DFT results

Q: What does DFT-HSE06 give for Ti3C2Si (P63/mmc) (+1.5% shear strain between [11-20] and [0001])?
A: The calculated energy band gap is 0.00 eV.
Measurements on unstrained Ti3C2Si (P63/mmc) find a band gap of 0 eV (a metal, no gap).